{"formula": "CHNCHC adsorbed on the Co/Si termination of CoSi(100)", "xc": "r2SCAN+rVV10//rev-vdW-DF2", "remark": "the same calculation in rev-vdW-DF2 missed its lab check; the slab's lower magnetic state isn't used", "formation energy (against CH4(g), NH3(g) and H2(g)) [eV]": 4.82}
{"formula": "Cp adsorbed on Ni-terminated δ-Ni2Si(100) (axes b < a < c)", "xc": "rev-vdW-DF2", "remark": "this method missed its lab check", "formation energy (against CH4(g) and H2(g)) [eV]": 4.49}
{"formula": "Al(N(CH3)2) adsorbed on Mo(110)", "xc": "RPBE//rev-vdW-DF2", "remark": "the same calculation in rev-vdW-DF2 missed its lab check", "formation energy (against Al(s), CH4(g), NH3(g) and H2(g)) [eV]": 1.49}
{"formula": "CH3NC(CH)O adsorbed on Ru(10-11)", "xc": "r2SCAN+rVV10//rev-vdW-DF2", "remark": "the same calculation in rev-vdW-DF2 missed its lab check", "formation energy (against CH4(g), H2O(g), NH3(g) and H2(g)) [eV]": 2.74}
{"formula": "star-C4 adsorbed on Si-terminated CoSi2(111)", "case": "star-C4: three bare carbon atoms around a fourth", "xc": "RPBE//rev-vdW-DF2", "remark": "the same calculation in rev-vdW-DF2 missed its lab check", "formation energy (against CH4(g) and H2(g)) [eV]": 10.18}
{"formula": "CH₃N(C)CH₂CH₂NCH adsorbed on the Al/Ni termination of NiAl(110)", "xc": "rev-vdW-DF2", "remark": "this method missed its lab check", "formation energy (against CH4(g), NH3(g) and H2(g)) [eV]": 6.16}
{"formula": "O-vacancy defect near the interface of an amorphous HfO₂ film on amorphous InGaZnO₄", "case": "a-InGaZnO₄ side, 0.7 Å from interface 1, local coordination 1 Hf + 1 In + 1 Zn, Fermi level at the valence band maximum of a-InGaZnO₄, O₂ molecule reference", "xc": "HSE06 hybrid DFT", "remark": "one site in one model; a nearby site is lower; a lower state of another sort isn't counted; a lower structure may be missing; not checked against measurements", "formation energy (charge +2) [eV]": -0.99}
{"formula": "CHCHCCCH2CHC adsorbed on Ir(111)", "xc": "RPBE//rev-vdW-DF2", "remark": "the same calculation in rev-vdW-DF2 missed its lab check", "formation energy (against CH4(g) and H2(g)) [eV]": 8.70}
{"formula": "interstitial O in amorphous Ga-Zn oxide (Ga:Zn = 1:5)", "case": "at a site where it rests at charge 0 as a peroxide ion, with O bonded to Zn at 1.93 Å, Zn at 1.95 Å, and O bonded to Zn at 1.95 Å, Ga at 1.98 Å, Fermi level at the conduction band minimum, against ½O2", "xc": "HISS", "remark": "a learned potential made the glass; not checked against measurements, and a related check on crystals missed; one site in one model", "formation energy (charge 0) [eV]": 0.77, "formation energy (charge -2) [eV]": -2.20}
{"formula": "SiH₃SiHSiH₃ adsorbed on the Ni/Si termination of NiSi(111)", "xc": "r2SCAN+rVV10//rev-vdW-DF2", "remark": "the same calculation in rev-vdW-DF2 missed its lab check", "formation energy (against SiH4(g) and H2(g)) [eV]": -1.23}
{"formula": "Rh(cyclo[CH2CHCHCHCHCH])(MeCp) adsorbed on Rh(211)", "xc": "optB88-vdW//rev-vdW-DF2", "remark": "the same calculation in rev-vdW-DF2 missed its lab check; a bond is so stretched that an adsorbate may be little more than its pieces", "formation energy (against Rh(s), CH4(g) and H2(g)) [eV]": 8.50}
{"formula": "ScCpCl adsorbed on Sc/Si-terminated ScSi(010) (axes c < a < b)", "xc": "RPBE//rev-vdW-DF2", "remark": "the same calculation in rev-vdW-DF2 missed its lab check; the program warned about an electronic state", "formation energy (against Sc(s), CH4(g), HCl(g) and H2(g)) [eV]": 2.91}
{"formula": "CH₃CH₂CH₂CH₂* on Si-terminated Mo₃Si(110)", "xc": "optB88-vdW//rev-vdW-DF2", "remark": "the same calculation in rev-vdW-DF2 missed its lab check", "formation energy (against CH4(g) and H2(g)) [eV]": 1.71}
{"formula": "interstitial F in amorphous Ga-Zn oxide (Ga:Zn = 5:1)", "case": "at a site where it rests at charge -1 as a fluoride ion, with F bonded to Ga at 1.95 Å, Ga at 2.09 Å, Fermi level at the conduction band minimum, against ½F2", "xc": "DD-PBE0", "remark": "a learned potential made the glass; not checked against measurements; one site in one model", "formation energy (charge -1) [eV]": -3.96}
{"formula": "AlHI on Al-terminated θ-CuAl₂(001)", "xc": "rev-vdW-DF2", "remark": "this method missed its lab check", "formation energy (against Al(s) and HI(g)) [eV]": -1.72}
{"formula": "Mo(HN(CH3)2)(N(CH3)2)(NH) adsorbed on Mo/N-terminated β-Mo2N(001)", "xc": "rev-vdW-DF2", "remark": "this method missed its lab check", "formation energy (against Mo(s), CH4(g), NH3(g) and H2(g)) [eV]": 1.39}
{"formula": "interstitial H near the a-HfO₂/a-InGaZn₄O₇ interface", "case": "amorphous InGaZn₄O₇ layer, 1.1 Å away from interface 1, bonded to 1 oxygen when the charge is +1, and to 1 hafnium and 1 zinc when it is -1, Fermi level at the top of the valence band of amorphous InGaZn₄O₇, with respect to H₂ molecules", "xc": "HSE06 hybrid DFT", "remark": "one site in one model; not checked against measurements", "formation energy (charge +1) [eV]": -2.95, "formation energy (charge -1) [eV]": 3.57}
{"formula": "oxygen interstitial (O_i) in a-In-Ga-Zn-O with In:Ga:Zn = 2:1:2", "case": "site forming a peroxide in charge state 0, one O bonded to Zn (1.95 Å) and In (2.14 Å), the other to two In (2.17 and 2.34 Å), Fermi level at the CBM, relative to ½O₂", "xc": "r2SCAN meta-GGA", "remark": "a learned potential made the glass; not checked against measurements, and a related check on crystals missed; one site in one model", "formation energy (charge 0) [eV]": 0.80, "formation energy (charge -2) [eV]": -0.11}
{"formula": "interstitial N₂ molecule in amorphous In-Ga-Zn oxide (In:Ga:Zn = 1:3:2)", "case": "void-adjacent site where it sits as molecular N₂ in charge state 0, neither N bonded to a metal, E_F at the CBM, relative to N₂ gas", "xc": "HSE06 (relaxed in HSE06)", "remark": "a learned potential made the glass; not checked against measurements; without dispersion; one site in one model", "formation energy (charge 0) [eV]": 1.14}
{"formula": "interstitial O in non-crystalline InGaZnO₄", "case": "at a site where it rests at charge 0 as a peroxide ion, with O bonded to Ga at 1.96 Å, Zn at 2.07 Å, In at 2.38 Å, and O bonded to Ga at 2.05 Å, Ga at 2.12 Å, In at 2.38 Å, Fermi level at the conduction band minimum, against ½O2", "xc": "HSE06 hybrid DFT", "remark": "a learned potential made the glass; not checked against measurements, and a related check on crystals missed; a single hole may be bound too weakly; one site in one model; includes a lasting rearrangement of the glass", "formation energy (charge -1) [eV]": 0.12}
{"formula": "NH₂* on γ-TiAl(110) with Al termination", "xc": "rev-vdW-DF2", "remark": "this method missed its lab check", "formation energy (against NH3(g) and H2(g)) [eV]": -1.01}
{"formula": "SiBr₃ adsorbate on the Si termination of hexagonal MoSi₂(101̄1)", "xc": "optB88-vdW//rev-vdW-DF2", "remark": "the same calculation in rev-vdW-DF2 missed its lab check; the surface itself rearranges", "formation energy (against HBr(g), SiH4(g) and H2(g)) [eV]": -3.29}
{"formula": "COH on CsCl-type RuSi(110) terminated by both Ru and Si", "xc": "RPBE//rev-vdW-DF2", "remark": "the same calculation in rev-vdW-DF2 missed its lab check", "formation energy (against CH4(g), H2O(g) and H2(g)) [eV]": 2.73}
{"formula": "cyclo[CCHCHCHCHCH] adsorbed on Si-terminated C54-TiSi2(111)", "xc": "r2SCAN+rVV10//rev-vdW-DF2", "remark": "the same calculation in rev-vdW-DF2 missed its lab check", "formation energy (against CH4(g) and H2(g)) [eV]": 7.03}